compound & symmetry & functional & complexity factor of the electrons \\
\hline
YRbTe$_{2}$ & No. 194 & derived from a calculation of effective masses (r²SCAN on HSE06's structure, without spin-orbit coupling) & 4.1 \\